θ-CuAl$_2$ (101)[010] symmetric tilt grain boundary with Mn replacing Al, solute coverage 4.34 atoms/nm² | r²SCAN (remark: a lower structure of the clean boundary exists) | shortest Mn–Cu interatomic distance: 2.68 angstrom | shortest Mn–Al interatomic distance: 2.83 angstrom | Bader charge of the Mn solute: 0.42 e | GB expansion along the plane normal, referenced to the clean GB: 0.01 angstrom | local magnetic moment on the Mn solute: 3.92 μ_B
Mn at the Σ3 (111)[1-10] symmetric tilt grain boundary (coherent twin) in fcc Cu, substituting for Cu, 1.51 solute atoms per nm² | r²SCAN (remark: the solute's site lies off the boundary plane) | shortest Mn–Cu interatomic distance: 2.55 angstrom | Bader charge of the Mn solute: 0.70 e | GB expansion along the plane normal, referenced to the clean GB: 0.03 angstrom | local magnetic moment on the Mn solute: 3.87 μ_B